Relaxed structures from a DFT study of interstitial Ag at the perfect screw dislocation in ZnS (F-43m)

They can include metastable forms and reference structures, such as a clean host or a free molecule. Learned potentials proposed many of the starting structures, and made any amorphous part.

Carriers that the clean core traps (288 S and 288 Zn atoms, charge -2), relaxed in r2SCAN:
576
Lattice="20.1315 -18.6379 1.9058 19.5898 18.6379 -1.9058 0 0 15.2456" pbc="T T T"
Zn 24.977 6.637 -0.651
Zn 13.946 9.659 -0.683
Zn 27.185 9.744 -0.749
S 24.979 8.969 -0.602
S 13.948 11.985 -0.632
S 22.778 5.849 -0.535
Zn 18.36 6.574 -0.527
S 18.362 8.907 -0.536
Zn 20.557 9.704 -0.51
S 20.549 12.035 -0.395
Zn 16.137 12.772 -0.436
Zn 22.743 12.835 -0.432
S 16.1 15.094 -0.19
S 22.696 15.163 -0.204
Zn 18.278 15.903 -0.134
S 1.88 -0.383 0.164
Zn 4.061 0.425 0.214
Zn 37.176 0.351 0.244
Zn 25.154 -2.665 0.273
S 34.992 -0.458 0.332
Zn 11.919 -2.743 0.396
S 8.472 -0.35 0.407
S 4.03 2.751 0.441
S 29.667 -3.433 0.55
Zn 32.724 3.445 0.635
Zn 6.222 3.537 0.615
Zn 30.498 0.35 0.738
S 6.223 5.867 0.663
Zn 29.657 -5.763 0.787
S 30.516 2.681 0.843
S 32.712 5.783 0.782
Zn 8.433 6.613 0.884
Zn 28.294 6.614 1.021
Zn 10.633 9.718 0.952
Zn 9.796 -5.761 1.12
S 10.655 2.683 1.062
S 12.851 5.783 1.123
S 28.289 8.949 1.13
Zn 10.636 0.351 1.166
S 26.084 5.867 1.241
S 15.056 8.885 1.236
S 7.591 -6.558 1.306
Zn 12.863 3.445 1.27
Zn 26.083 3.537 1.289
Zn 15.054 6.553 1.283
Zn 23.867 9.737 1.32
S 9.807 -3.431 1.355
S 17.286 2.682 1.446
S 19.472 5.813 1.386
Zn 21.668 6.611 1.373
S 21.669 8.943 1.388
Zn 17.252 9.671 1.367
Zn 31.78 -2.742 1.504
S 28.333 -0.351 1.497
S 23.891 2.751 1.464
Zn 19.478 3.481 1.494
S 17.247 12.001 1.466
S 23.86 12.069 1.452
Zn 19.436 12.801 1.524
Zn 5.293 -2.664 1.636
S 15.133 -0.458 1.573
S 21.741 -0.383 1.742
Zn 17.316 0.351 1.66
Zn 23.923 0.425 1.692
Zn 21.576 15.936 1.731
S 19.392 15.128 1.75
S 19.664 -3.51 2.06
Zn 15.255 -2.763 2.074
Zn 21.848 -2.703 2.081
S 5.168 -0.357 2.103
S 38.303 -0.417 2.12
Zn 0.766 0.39 2.091
S 26.282 -3.448 2.226
Zn 19.748 -15.157 2.317
S 17.518 -6.637 2.344
Zn 19.707 -5.837 2.286
S 13.086 -3.558 2.308
Zn 28.458 -2.62 2.308
Zn 33.843 0.309 2.287
Zn 7.344 0.446 2.315
S 17.557 -15.956 2.364
S 19.743 -12.825 2.424
Zn 21.938 -12.028 2.437
S 21.94 -9.695 2.421
Zn 17.522 -8.967 2.443
S 24.131 -6.569 2.358
Zn 15.324 -12.085 2.528
Zn 24.138 -8.902 2.489
Zn 13.105 -5.872 2.548
Zn 26.334 -5.783 2.472
S 31.667 -0.519 2.498
S 33.831 2.652 2.508
S 7.334 2.768 2.532
S 15.327 -9.753 2.574
S 28.56 -9.689 2.681
S 30.764 -6.586 2.738
Zn 31.606 6.58 2.715
Zn 29.401 3.481 2.792
S 9.54 5.818 2.819
Zn 10.903 -8.919 2.858
Zn 9.539 3.481 2.924
S 29.4 5.817 2.897
S 11.74 8.915 2.888
S 10.903 -6.585 2.98
Zn 11.746 6.58 3.001
Zn 13.946 9.66 3.129
Zn 27.185 9.744 3.062
Zn 32.966 -5.872 3.167
Zn 6.474 -5.783 3.244
S 11.808 -0.517 3.218
S 13.971 2.653 3.208
S 27.195 2.767 3.184
S 16.164 5.78 3.205
Zn 24.976 6.638 3.161
S 24.979 8.97 3.21
S 13.947 11.986 3.178
Zn 16.166 3.445 3.33
S 22.778 5.849 3.276
Zn 18.36 6.574 3.285
S 18.363 8.907 3.275
Zn 20.557 9.704 3.301
S 32.946 -3.558 3.404
Zn 8.595 -2.619 3.409
Zn 13.982 0.309 3.429
Zn 27.206 0.446 3.4
S 20.592 2.718 3.412
Zn 22.782 3.518 3.366
S 20.549 12.035 3.416
Zn 16.136 12.771 3.375
Zn 22.743 12.835 3.379
S 6.421 -3.447 3.494
Zn 35.117 -2.763 3.64
S 18.444 -0.417 3.596
S 25.03 -0.358 3.614
Zn 20.627 0.39 3.625
S 16.1 15.094 3.622
S 22.696 15.163 3.607
Zn 18.279 15.903 3.678
Zn 18.55 -2.736 3.944
S 16.372 -3.544 3.999
S 22.968 -3.475 4.015
S 1.88 -0.383 3.975
Zn 4.061 0.425 4.026
Zn 25.157 -2.665 4.086
S 34.992 -0.458 4.143
Zn 37.176 0.351 4.056
S 20.862 -15.92 4.21
S 20.82 -6.603 4.205
Zn 16.407 -5.867 4.246
Zn 23.014 -5.804 4.242
Zn 11.919 -2.743 4.207
S 8.472 -0.35 4.218
Zn 16.437 -15.193 4.292
Zn 23.053 -15.12 4.256
S 23.048 -12.789 4.346
Zn 18.63 -12.064 4.337
S 18.633 -9.731 4.346
Zn 20.828 -8.934 4.32
S 4.03 2.751 4.253
S 16.435 -12.858 4.417
S 25.249 -9.668 4.412
S 14.219 -6.652 4.442
S 27.452 -6.558 4.41
S 29.667 -3.432 4.364
Zn 32.724 3.444 4.446
Zn 6.222 3.537 4.426
Zn 25.247 -12.001 4.461
Zn 14.217 -8.979 4.492
S 6.223 5.867 4.474
Zn 27.456 -8.895 4.559
Zn 29.657 -5.763 4.598
Zn 30.496 0.35 4.551
S 32.712 5.783 4.593
S 12.01 -9.723 4.734
S 30.516 2.682 4.654
Zn 8.433 6.613 4.696
Zn 28.294 6.613 4.832
Zn 10.633 9.717 4.763
Zn 9.796 -5.761 4.931
S 10.655 2.682 4.874
S 12.851 5.783 4.934
S 28.289 8.949 4.941
Zn 10.636 0.351 4.978
S 15.056 8.884 5.048
S 7.591 -6.558 5.118
Zn 12.863 3.445 5.081
Zn 26.082 3.539 5.098
S 26.084 5.868 5.053
Zn 15.054 6.553 5.094
Zn 23.867 9.737 5.132
S 9.807 -3.431 5.166
S 19.472 5.813 5.198
Zn 21.668 6.611 5.184
S 21.669 8.943 5.2
Zn 17.252 9.671 5.179
Zn 31.783 -2.741 5.315
S 28.332 -0.351 5.309
S 17.286 2.682 5.258
S 23.891 2.751 5.275
Zn 19.478 3.481 5.305
S 17.247 12.001 5.277
S 23.86 12.069 5.264
Zn 19.436 12.802 5.335
Zn 5.294 -2.664 5.447
S 15.133 -0.457 5.384
Zn 17.316 0.351 5.471
Zn 23.924 0.425 5.503
Zn 21.577 15.936 5.542
S 21.741 -0.383 5.553
S 19.393 15.128 5.561
S 19.664 -3.51 5.871
Zn 15.255 -2.763 5.885
Zn 21.848 -2.702 5.891
S 5.168 -0.357 5.914
S 38.303 -0.417 5.932
Zn 0.766 0.39 5.903
S 26.284 -3.448 6.039
Zn 19.748 -15.157 6.129
Zn 19.707 -5.837 6.098
S 13.086 -3.558 6.119
Zn 28.459 -2.619 6.123
Zn 33.843 0.309 6.098
Zn 7.344 0.447 6.126
S 17.557 -15.956 6.176
S 19.743 -12.824 6.236
Zn 21.938 -12.028 6.249
S 21.94 -9.695 6.233
S 17.518 -6.637 6.156
S 24.131 -6.569 6.169
Zn 15.324 -12.085 6.339
Zn 17.522 -8.967 6.254
Zn 24.138 -8.902 6.301
Zn 26.334 -5.783 6.283
S 31.668 -0.519 6.31
S 33.831 2.652 6.32
S 7.334 2.768 6.343
S 15.327 -9.753 6.385
Zn 13.105 -5.872 6.36
S 28.56 -9.689 6.492
S 30.764 -6.587 6.548
Zn 31.606 6.58 6.526
Zn 29.401 3.481 6.604
S 9.54 5.818 6.631
Zn 10.903 -8.919 6.67
Zn 9.539 3.481 6.735
S 29.401 5.818 6.708
S 11.74 8.915 6.7
S 10.903 -6.585 6.791
Zn 11.745 6.58 6.813
Zn 13.946 9.659 6.94
Zn 27.185 9.744 6.874
Zn 32.966 -5.871 6.978
S 11.808 -0.517 7.03
S 13.971 2.653 7.019
S 27.194 2.772 6.994
S 16.164 5.78 7.016
Zn 24.976 6.638 6.972
S 24.979 8.97 7.021
S 13.948 11.985 6.989
Zn 6.474 -5.783 7.055
Zn 16.166 3.445 7.142
S 22.778 5.849 7.088
Zn 18.36 6.574 7.096
S 18.362 8.907 7.087
Zn 20.557 9.705 7.113
S 32.947 -3.557 7.216
Zn 8.595 -2.618 7.221
Zn 13.982 0.31 7.241
Zn 27.204 0.453 7.209
S 20.592 2.718 7.224
Zn 22.782 3.518 7.177
S 20.549 12.035 7.228
Zn 16.137 12.772 7.186
Zn 22.743 12.835 7.191
S 6.421 -3.447 7.305
S 18.443 -0.417 7.408
S 25.03 -0.357 7.426
Zn 20.626 0.39 7.436
S 16.102 15.094 7.433
S 22.696 15.163 7.419
Zn 35.118 -2.762 7.452
Zn 18.28 15.903 7.489
S 16.372 -3.544 7.81
S 22.967 -3.475 7.826
Zn 18.55 -2.736 7.755
S 1.88 -0.383 7.786
Zn 4.061 0.425 7.837
Zn 25.155 -2.665 7.897
Zn 37.175 0.351 7.868
S 20.862 -15.92 8.022
S 20.821 -6.602 8.016
Zn 11.919 -2.743 8.019
S 34.991 -0.458 7.956
S 8.472 -0.35 8.029
Zn 16.437 -15.193 8.103
Zn 23.052 -15.12 8.068
Zn 18.63 -12.064 8.148
Zn 20.828 -8.934 8.131
Zn 16.407 -5.867 8.057
Zn 23.015 -5.804 8.054
S 4.03 2.751 8.064
S 16.434 -12.858 8.228
S 23.048 -12.789 8.157
S 18.633 -9.731 8.157
S 25.25 -9.668 8.223
S 27.452 -6.558 8.221
S 29.67 -3.436 8.172
Zn 6.222 3.537 8.238
Zn 25.247 -12.001 8.272
Zn 14.217 -8.979 8.304
S 14.219 -6.652 8.254
Zn 32.726 3.444 8.258
S 6.223 5.867 8.286
Zn 27.456 -8.894 8.371
Zn 29.658 -5.767 8.411
Zn 30.495 0.35 8.364
S 32.711 5.783 8.404
S 12.01 -9.723 8.545
S 30.516 2.682 8.465
Zn 8.433 6.614 8.507
Zn 28.294 6.614 8.643
Zn 10.633 9.719 8.575
Zn 9.796 -5.761 8.743
S 10.655 2.683 8.685
S 12.851 5.783 8.746
Zn 10.636 0.351 8.789
S 28.289 8.949 8.752
S 7.591 -6.558 8.929
Zn 12.863 3.445 8.892
Zn 26.083 3.537 8.914
S 26.084 5.866 8.864
Zn 15.054 6.553 8.905
S 15.056 8.885 8.859
Zn 23.867 9.737 8.943
S 9.807 -3.431 8.978
S 19.472 5.813 9.009
Zn 21.667 6.611 8.996
S 21.669 8.943 9.011
Zn 17.252 9.672 8.99
Zn 31.781 -2.738 9.126
S 28.329 -0.348 9.117
S 17.286 2.682 9.069
S 23.891 2.751 9.087
Zn 19.478 3.481 9.116
S 17.247 12.001 9.088
S 23.86 12.069 9.075
Zn 19.436 12.802 9.147
S 15.132 -0.458 9.196
Zn 5.294 -2.664 9.258
Zn 17.316 0.351 9.283
Zn 23.921 0.426 9.313
S 21.74 -0.383 9.364
S 19.393 15.128 9.373
Zn 21.577 15.936 9.354
S 19.664 -3.51 9.683
Zn 15.255 -2.763 9.697
Zn 21.848 -2.702 9.703
S 5.168 -0.357 9.726
S 38.303 -0.417 9.743
Zn 0.766 0.39 9.714
S 26.281 -3.449 9.85
Zn 19.748 -15.157 9.94
Zn 19.707 -5.837 9.909
S 13.085 -3.558 9.931
Zn 28.455 -2.616 9.923
Zn 33.841 0.308 9.911
Zn 7.344 0.447 9.938
S 17.556 -15.956 9.987
S 19.743 -12.824 10.047
S 21.94 -9.695 10.044
S 17.518 -6.637 9.967
S 24.132 -6.57 9.981
Zn 21.938 -12.027 10.06
Zn 17.522 -8.967 10.065
Zn 24.138 -8.903 10.113
Zn 26.337 -5.785 10.097
S 31.664 -0.52 10.124
S 33.83 2.651 10.132
Zn 15.324 -12.086 10.15
S 15.327 -9.753 10.196
Zn 13.105 -5.872 10.171
S 7.334 2.768 10.155
S 28.56 -9.689 10.304
Zn 31.606 6.58 10.338
S 30.764 -6.586 10.363
Zn 29.4 3.48 10.416
S 9.54 5.818 10.442
Zn 10.903 -8.919 10.481
Zn 9.539 3.481 10.547
S 29.4 5.817 10.52
S 11.74 8.915 10.511
S 10.903 -6.585 10.603
Zn 11.745 6.58 10.624
Zn 27.185 9.744 10.685
Zn 32.967 -5.871 10.789
S 11.808 -0.517 10.841
S 13.971 2.653 10.831
S 27.194 2.767 10.808
S 16.164 5.78 10.827
Zn 24.976 6.638 10.784
S 24.979 8.97 10.832
Zn 13.946 9.66 10.752
S 13.947 11.986 10.801
Zn 6.474 -5.783 10.867
S 22.778 5.849 10.899
Zn 18.36 6.574 10.908
S 18.362 8.907 10.898
Zn 20.557 9.705 10.924
S 32.947 -3.558 11.027
Zn 8.595 -2.618 11.032
Zn 27.204 0.445 11.024
S 20.592 2.718 11.035
Zn 16.166 3.445 10.953
Zn 22.782 3.518 10.99
S 20.549 12.035 11.039
Zn 16.136 12.772 10.998
Zn 22.743 12.835 11.002
S 6.421 -3.447 11.117
Zn 13.983 0.309 11.052
S 18.443 -0.417 11.219
S 25.027 -0.358 11.235
Zn 20.627 0.39 11.248
S 16.101 15.094 11.245
S 22.696 15.163 11.23
Zn 35.117 -2.763 11.263
Zn 18.279 15.903 11.301
S 16.372 -3.544 11.621
S 22.967 -3.475 11.639
Zn 18.55 -2.736 11.566
S 1.88 -0.383 11.598
Zn 4.061 0.425 11.648
Zn 25.155 -2.664 11.708
Zn 37.175 0.351 11.679
S 20.862 -15.92 11.833
S 20.82 -6.603 11.827
Zn 11.919 -2.743 11.83
S 34.991 -0.458 11.767
S 8.472 -0.35 11.841
Zn 16.436 -15.194 11.915
Zn 23.053 -15.12 11.879
Zn 20.828 -8.934 11.943
Zn 16.407 -5.867 11.869
Zn 23.014 -5.804 11.865
S 4.03 2.751 11.875
S 16.434 -12.858 12.04
S 23.049 -12.789 11.968
Zn 18.63 -12.065 11.96
S 18.633 -9.731 11.969
S 25.25 -9.668 12.035
S 27.455 -6.557 12.034
S 29.665 -3.429 11.982
Zn 6.222 3.537 12.049
Zn 25.247 -12.001 12.084
Zn 14.216 -8.979 12.115
S 14.219 -6.653 12.065
Zn 32.723 3.444 12.07
S 6.223 5.867 12.097
Zn 27.457 -8.893 12.182
Zn 29.659 -5.757 12.223
Zn 30.493 0.351 12.177
S 32.712 5.783 12.216
S 30.515 2.682 12.278
Zn 8.433 6.614 12.318
S 12.01 -9.723 12.356
Zn 10.633 9.722 12.386
S 10.655 2.682 12.497
Zn 28.294 6.613 12.455
Zn 9.796 -5.761 12.554
Zn 10.636 0.351 12.6
S 12.851 5.783 12.557
S 28.289 8.949 12.564
S 7.591 -6.558 12.741
Zn 12.863 3.445 12.704
Zn 26.082 3.537 12.726
S 26.084 5.866 12.675
Zn 15.054 6.553 12.717
S 15.056 8.885 12.671
S 9.807 -3.431 12.789
S 19.472 5.813 12.82
Zn 21.668 6.611 12.807
S 21.669 8.943 12.823
Zn 17.252 9.671 12.802
Zn 23.867 9.737 12.755
Zn 31.781 -2.742 12.934
S 28.33 -0.353 12.932
S 17.286 2.682 12.881
S 23.891 2.75 12.898
Zn 19.478 3.481 12.928
S 17.247 12.001 12.9
S 23.86 12.069 12.887
S 15.133 -0.458 13.007
Zn 19.436 12.802 12.958
Zn 5.293 -2.664 13.07
Zn 17.316 0.351 13.095
Zn 23.922 0.424 13.125
S 21.74 -0.383 13.176
S 19.393 15.128 13.185
Zn 21.577 15.936 13.165
S 19.664 -3.511 13.494
Zn 15.255 -2.764 13.508
Zn 21.847 -2.702 13.516
S 5.168 -0.357 13.537
Zn 0.766 0.39 13.525
S 38.303 -0.417 13.554
Zn 19.707 -5.837 13.72
S 13.086 -3.558 13.742
S 26.281 -3.449 13.661
Zn 28.455 -2.624 13.744
Zn 33.841 0.31 13.723
Zn 7.344 0.446 13.749
S 17.556 -15.956 13.799
Zn 19.748 -15.157 13.751
S 17.518 -6.637 13.778
S 24.13 -6.57 13.792
S 19.743 -12.825 13.858
Zn 21.938 -12.028 13.871
S 21.94 -9.695 13.856
Zn 17.522 -8.967 13.877
Zn 24.138 -8.902 13.924
Zn 26.333 -5.785 13.906
S 31.667 -0.52 13.932
S 33.831 2.653 13.943
Zn 15.324 -12.085 13.962
S 15.327 -9.753 14.008
Zn 13.105 -5.872 13.982
S 7.334 2.768 13.966
S 28.56 -9.689 14.115
Zn 31.606 6.58 14.149
S 30.765 -6.585 14.172
Zn 29.4 3.482 14.228
Zn 10.903 -8.919 14.292
S 9.54 5.818 14.253
S 29.4 5.818 14.331
S 11.739 8.915 14.322
S 10.903 -6.585 14.414
Zn 9.539 3.481 14.358
Zn 11.745 6.58 14.435
Zn 32.967 -5.872 14.602
S 13.971 2.653 14.642
S 27.195 2.767 14.619
S 16.164 5.78 14.639
Zn 6.474 -5.783 14.678
S 11.808 -0.517 14.653
S 32.945 -3.557 14.837
Zn 8.595 -2.619 14.844
Zn 27.205 0.446 14.835
S 20.592 2.718 14.847
Zn 16.166 3.445 14.765
Zn 22.783 3.518 14.801
S 6.421 -3.447 14.928
Zn 13.982 0.309 14.864
S 18.443 -0.418 15.031
S 25.029 -0.358 15.048
Zn 35.114 -2.763 15.074
Zn 20.627 0.39 15.06
S 16.372 -3.544 15.433
S 22.967 -3.475 15.45
Zn 18.55 -2.736 15.378
S 20.862 -15.92 15.644
S 20.82 -6.603 15.639
Zn 16.437 -15.193 15.726
Zn 23.053 -15.12 15.69
Zn 16.407 -5.867 15.68
Zn 23.013 -5.804 15.676
S 23.048 -12.789 15.78
Zn 18.63 -12.064 15.771
S 18.633 -9.731 15.78
S 25.249 -9.668 15.846
Zn 20.828 -8.934 15.754
S 27.451 -6.558 15.844
S 16.435 -12.858 15.851
Zn 25.247 -12.001 15.895
Zn 14.217 -8.979 15.927
S 14.219 -6.652 15.876
Zn 27.456 -8.894 15.993
S 12.01 -9.722 16.168
